{"compound": "La4Ir2Rh", "space_group": "C2/m", "system": "(001) surface, 12.6 Å film", "method": "r2SCAN+D3(BJ)", "surface energy [J/m²]": 0.88}
{"compound": "ZrTiSn", "space_group": "I4/mmm", "system": "(100) surface, 7.9 Å film", "method": "PET-OMat-S (machine-learned potential)", "surface energy [J/m²]": 1.69}
{"compound": "Co2Pd2Ni", "space_group": "I4mm, no. 107", "system": "(110) facet, 3.7 Å thin film", "method": "r²SCAN", "surface energy [J/m²]": 1.96}
{"compound": "ZrFe4Si2", "space_group": "P4_2/mnm, no. 136", "system": "(001) facet, 7.3 Å thin film", "method": "GGA-PBEsol", "surface energy [J/m²]": 2.92}
{"compound": "IrAsTe", "space_group": "P2_13, no. 198", "system": "(001) facet, 6.2 Å thin film", "method": "GGA-PBEsol", "surface energy [J/m²]": 1.15}
{"compound": "V3Zn2N", "space_group": "P4_132, no. 213", "system": "(001) facet, 4.9 Å thin film", "method": "PET-OMAD-S (machine-learned potential)", "surface energy [J/m²]": 2.73}
{"compound": "Nb2O2F3", "space_group": "C2/c, no. 15", "system": "(001) facet, 10.7 Å thin film", "method": "SOGGA", "remark": "doubtful: it includes the strain energy of another functional's geometry", "surface energy [J/m²]": 0.95}
{"compound": "SrZrPd2", "space_group": "P4/mmm", "system": "(110) surface, 4.8 Å film", "method": "GGA-PBEsol", "surface energy [J/m²]": 0.93}
{"compound": "BaGaAlTe4", "space_group": "P4/nbm, no. 125", "system": "(100) facet, 16.8 Å thin film", "method": "r2SCAN+D4", "remark": "doubtful: it includes the strain energy of another functional's geometry", "surface energy [J/m²]": 0.30}
{"compound": "ScPd4Au3", "space_group": "I4/mmm, no. 139", "system": "(100) facet, 8.2 Å thin film", "method": "HISS", "remark": "doubtful: it includes the strain energy of another functional's geometry", "surface energy [J/m²]": 1.34}
{"compound": "YCuS2", "space_group": "Pnma", "system": "(100) surface, 13.3 Å film", "method": "SOGGA", "remark": "doubtful: it includes the strain energy of another functional's geometry", "surface energy [J/m²]": 0.56}
{"compound": "FeCo3Ni2", "space_group": "P3m1, no. 156", "system": "(11-20) facet, 6.1 Å thin film", "method": "r²SCAN", "surface energy [J/m²]": 2.47}
{"compound": "Pb2CdSe2Te", "space_group": "Immm, no. 71", "system": "(010) facet, 6.1 Å thin film", "method": "MS-B86bl", "remark": "doubtful: it includes the strain energy of another functional's geometry", "surface energy [J/m²]": 0.05}
{"compound": "Ti3Cu", "space_group": "P4/mmm, no. 123", "system": "(110) facet, 6.1 Å thin film", "method": "GGA-PBEsol", "surface energy [J/m²]": 2.06}
{"compound": "Fe3Ge", "space_group": "Pm-3m", "system": "(311) surface, 4.3 Å film", "method": "HSE06", "remark": "doubtful: it includes the strain energy of another functional's geometry", "surface energy [J/m²]": 1.68}
{"compound": "CrIr", "space_group": "Pmma, no. 51", "system": "(100) facet, 6.3 Å thin film", "method": "SevenNet-l3i5 (machine-learned potential)", "surface energy [J/m²]": 2.82}